DFT results

At the r²SCAN level, tetragonal SiO2 (silica) (P42/mnm) (rutile-type, tension parallel to [100] (other stress components fully relaxed)) (remark: past the first instability in r2SCAN) shows a shortest Si–O bond length at peak stress among bonds present in the unstrained crystal of 1.73 angstrom and a longest Si-O distance at maximum stress among pairs that are neighbours in the undeformed lattice of 2.11 angstrom.